Computed values

BaNb6O9Zn (Pmm2) (middle dopant pair) was studied in DFT-r2SCAN (remark: doubtful), where its defect pairing energy (negative when pairing is favourable) equals 0.210 eV.
Within DFT-HSE06, neutral antisite Sn on the Ge sublattice (next to 2 Ge, 1 Si and 1 Sn) in Ge4Si5Sn (Cm) (supercell size: 30 atoms) is found to have a calculated largest spacing between adjacent energy levels near the Fermi level of 0.751 eV and a calculated ε(lowest unoccupied) − ε(highest occupied) of 0.751 eV.